Calculated properties

HfO2:(La,F) in the polar Pca2₁ phase, 3.12% cation-site La and 1.56% anion-site F, zero external stress, one Hf31LaO63F SQS supercell, one domain, index 1 for the long axis and 3 for the polar axis, pointing along P relative to fluorite / r²SCAN+rVV10 (remark: not checked against measurements) / d33: -2.4 pm/V / d31: -2.6 pm/V / d32: -1.7 pm/V / d15: -2.3 pm/V / d24: 6.6 pm/V / effective piezoelectric coefficient d33,f of a clamped film along c: -3.72 pm/V
wurtzite-structure AlN containing 4.17 at.% indium and 4.17 at.% lanthanum relative to total cations, no applied stress, one SQS realization with cell contents Al44In2La2N48, uniformly poled (one domain) / DFT (PBEsol) (remark: the same calculation in r2SCAN+rVV10 missed its lab check) / d33: 6.6 pm/V / d31: -2.9 pm/V / d15: -4.6 pm/V / effective piezoelectric coefficient d33,f of a clamped film along c: 4.74 pm/V
wurtzite-type GaN with indium substituted on 25% of the cation sites, no applied stress, one SQS realization with cell contents Ga36In12N48, uniformly poled (one domain) / HSE06 hybrid DFT (remark: the same calculation in r2SCAN+rVV10 missed its lab check) / d33: 3.6 pm/V / d31: -1.8 pm/V / d15: -3.8 pm/V / effective piezoelectric coefficient d33,f of a clamped film along c: 2.61 pm/V
Sc-substituted polar orthorhombic ZrO2 with Sc on 6.25% of cation sites, having compensating vacancies on 1.56% and uncompensated vacancies on 3.12% of its O sites, zero external stress, one Zr30Sc2O61 SQS supercell, one domain, index 1 for the long axis and 3 for the polar axis, pointing along P relative to fluorite / r2SCAN meta-GGA (remark: not checked against measurements) / d33: -3.1 pm/V / d31: -2.5 pm/V / d32: -2.6 pm/V / d15: -2.9 pm/V / d24: 9.0 pm/V / effective piezoelectric coefficient d33,f of a clamped film along c: -4.64 pm/V
wurtzite-structure AlN containing 16.7 at.% beryllium and 16.7 at.% tin relative to total cations, no applied stress, one SQS realization with cell contents Al32Be8Sn8N48, uniformly poled (one domain) / DFT-LDA (remark: the same calculation in r2SCAN+rVV10 missed its lab check) / d33: 6.3 pm/V / d31: -2.7 pm/V / d15: -3.6 pm/V / effective piezoelectric coefficient d33,f of a clamped film along c: 4.59 pm/V
Al-substituted polar orthorhombic Hf0.5Zr0.5O2 with Al on 6.25% of cation sites, having compensating vacancies on 1.56% and uncompensated vacancies on 1.56% of its O sites, zero external stress, one Hf15Zr15Al2O62 SQS supercell, one domain, index 1 for the long axis and 3 for the polar axis, pointing along P relative to fluorite / r²SCAN+rVV10 (remark: not checked against measurements) / d33: -3.1 pm/V / d31: -5.5 pm/V / d32: -1.1 pm/V / d15: -9.0 pm/V / d24: 12.1 pm/V / effective piezoelectric coefficient d33,f of a clamped film along c: -4.68 pm/V
wurtzite-type Al0.67Sc0.33N with lanthanum substituted on 4.17% of the cation sites, no applied stress, one SQS realization with cell contents Al30Sc16La2N48, uniformly poled (one domain) / r2SCAN meta-GGA (remark: the same calculation in r2SCAN+rVV10 missed its lab check) / d33: 20.3 pm/V / d31: -7.5 pm/V / d15: -3.5 pm/V / effective piezoelectric coefficient d33,f of a clamped film along c: 11.39 pm/V
polar orthorhombic (Pca21) ZrO2 with N on 3.12% of the anion sites and compensating vacancies on 1.56% of the O sites, fully relaxed Zr32O61N2 supercell, single-domain, x_1 along the long axis and x_3 along P, with P referenced to fluorite / r²SCAN+rVV10 (remark: not checked against measurements) / d33: -1.7 pm/V / d31: -1.8 pm/V / d32: -3.0 pm/V / d15: -2.2 pm/V / d24: 8.6 pm/V / effective piezoelectric coefficient d33,f of a clamped film along c: -3.25 pm/V
wurtzite AlN with B on 4.17% of the cation sites and Gd on 4.17% of the cation sites, stress-free, one quasi-random Al44B2Gd2N48 cell, single domain / DFT (PBEsol) (remark: the same calculation in r2SCAN+rVV10 missed its lab check) / d33: 6.5 pm/V / d31: -2.7 pm/V / d15: -3.5 pm/V / effective piezoelectric coefficient d33,f of a clamped film along c: 4.66 pm/V
wurtzite-structure GaN containing 16.7 at.% magnesium and 16.7 at.% hafnium relative to total cations, no applied stress, one SQS realization with cell contents Ga32Mg8Hf8N48, uniformly poled (one domain) / DFT (PBEsol) (remark: the same calculation in r2SCAN+rVV10 missed its lab check) / d33: 10.4 pm/V / d31: -4.1 pm/V / d15: -3.7 pm/V / effective piezoelectric coefficient d33,f of a clamped film along c: 6.71 pm/V
wurtzite ZnO with Cd on 25% of the cation sites, stress-free, one quasi-random Zn36Cd12O48 cell, single domain / DFT-LDA (remark: the same calculation in r2SCAN+rVV10 missed its lab check; the gap is narrow, which makes responses unsure) / d33: 17.1 pm/V / d31: -8.3 pm/V / d15: -18.0 pm/V / effective piezoelectric coefficient d33,f of a clamped film along c: 7.19 pm/V
wurtzite-structure AlN containing 25 at.% zinc and 12.5 at.% tantalum relative to total cations, no applied stress, one SQS realization with cell contents Al30Zn12Ta6N48, uniformly poled (one domain) / HSE06 hybrid DFT (remark: the same calculation in r2SCAN+rVV10 missed its lab check) / d33: 8.6 pm/V / d31: -3.1 pm/V / d15: -2.6 pm/V / effective piezoelectric coefficient d33,f of a clamped film along c: 6.11 pm/V
wurtzite-structure AlN containing 8.33 at.% magnesium and 8.33 at.% silicon relative to total cations, no applied stress, one SQS realization with cell contents Al40Mg4Si4N48, uniformly poled (one domain) / DFT-LDA (remark: the same calculation in r2SCAN+rVV10 missed its lab check) / d33: 6.4 pm/V / d31: -2.6 pm/V / d15: -3.3 pm/V / effective piezoelectric coefficient d33,f of a clamped film along c: 4.68 pm/V
wurtzite-structure AlN containing 6.25 at.% zinc and 2.08 at.% tungsten relative to total cations, no applied stress, one SQS realization with cell contents Al44Zn3WN48, uniformly poled (one domain) / DFT (PBEsol) (remark: the same calculation in r2SCAN+rVV10 missed its lab check) / d33: 6.9 pm/V / d31: -2.8 pm/V / d15: -3.1 pm/V / effective piezoelectric coefficient d33,f of a clamped film along c: 5.06 pm/V
polar orthorhombic (Pca21) Hf0.5Zr0.5O2 with Y on 3.12% of the cation sites and Ta on 3.12% of the cation sites, stress-free, one quasi-random Hf15Zr15YTaO64 cell, single domain, axis 1 the long one and 3 along the polarization as counted from fluorite / r2SCAN meta-GGA (remark: not checked against measurements) / d33: -1.8 pm/V / d31: -4.3 pm/V / d32: -2.2 pm/V / d15: -3.7 pm/V / d24: 7.6 pm/V / effective piezoelectric coefficient d33,f of a clamped film along c: -3.66 pm/V
wurtzite Al0.83Sc0.17N with In on 16.7% of the cation sites, stress-free, one quasi-random Al32Sc8In8N48 cell, single domain / DFT (PBEsol) (remark: the same calculation in r2SCAN+rVV10 missed its lab check) / d33: 10.6 pm/V / d31: -4.4 pm/V / d15: -4.2 pm/V / effective piezoelectric coefficient d33,f of a clamped film along c: 6.65 pm/V
wurtzite-type ZnO with magnesium substituted on 8.33% of the cation sites, no applied stress, one SQS realization with cell contents Zn44Mg4O48, uniformly poled (one domain) / r²SCAN+rVV10 (remark: this method missed its lab check) / d33: 13.1 pm/V / d31: -6.4 pm/V / d15: -13.7 pm/V / effective piezoelectric coefficient d33,f of a clamped film along c: 6.22 pm/V
wurtzite-structure AlN containing 12.5 at.% boron and 12.5 at.% yttrium relative to total cations, no applied stress, one SQS realization with cell contents Al36B6Y6N48, uniformly poled (one domain) / DFT-LDA (remark: the same calculation in r2SCAN+rVV10 missed its lab check) / d33: 12.0 pm/V / d31: -5.0 pm/V / d15: -4.7 pm/V / effective piezoelectric coefficient d33,f of a clamped film along c: 7.29 pm/V
Ga,Ta-codoped polar orthorhombic ZrO2 (Pca2₁) with 6.25% Ga and 6.25% Ta on the cation sites, zero external stress, one Zr28Ga2Ta2O64 SQS supercell, one domain, index 1 for the long axis and 3 for the polar axis, pointing along P relative to fluorite / HSE06 hybrid DFT (remark: not checked against measurements) / d33: -2.0 pm/V / d31: -9.7 pm/V / d32: -2.6 pm/V / d15: -8.3 pm/V / d24: 9.5 pm/V / effective piezoelectric coefficient d33,f of a clamped film along c: -4.65 pm/V
wurtzite AlN with Y on 4.17% of the cation sites, stress-free, one quasi-random Al46Y2N48 cell, single domain / r²SCAN+rVV10 (remark: this method missed its lab check) / d33: 6.1 pm/V / d31: -2.5 pm/V / d15: -3.1 pm/V / effective piezoelectric coefficient d33,f of a clamped film along c: 4.47 pm/V
wurtzite-structure GaN containing 8.33 at.% strontium and 8.33 at.% titanium relative to total cations, no applied stress, one SQS realization with cell contents Ga40Sr4Ti4N48, uniformly poled (one domain) / DFT (PBEsol) (remark: the same calculation in r2SCAN+rVV10 missed its lab check) / d33: 4.2 pm/V / d31: -1.9 pm/V / d15: -4.2 pm/V / effective piezoelectric coefficient d33,f of a clamped film along c: 2.91 pm/V
wurtzite Al0.75Sc0.25N with O on 12.5% of the anion sites and compensating vacancies on 4.17% of the cation sites, stress-free, one quasi-random Al34Sc12N42O6 cell, single domain / DFT-LDA (remark: the same calculation in r2SCAN+rVV10 missed its lab check) / d33: 16.8 pm/V / d31: -6.0 pm/V / d15: -2.7 pm/V / effective piezoelectric coefficient d33,f of a clamped film along c: 10.08 pm/V
wurtzite-type AlN with gadolinium substituted on 25% of the cation sites, no applied stress, one SQS realization with cell contents Al36Gd12N48, uniformly poled (one domain) / DFT-LDA (remark: the same calculation in r2SCAN+rVV10 missed its lab check) / d33: 12.4 pm/V / d31: -5.6 pm/V / d15: -6.1 pm/V / effective piezoelectric coefficient d33,f of a clamped film along c: 7.28 pm/V
wurtzite GaN with Mg on 8.33% of the cation sites and Ti on 8.33% of the cation sites, stress-free, one quasi-random Ga40Mg4Ti4N48 cell, single domain / HSE06 hybrid DFT (remark: the same calculation in r2SCAN+rVV10 missed its lab check) / d33: 3.8 pm/V / d31: -1.7 pm/V / d15: -2.7 pm/V / effective piezoelectric coefficient d33,f of a clamped film along c: 2.75 pm/V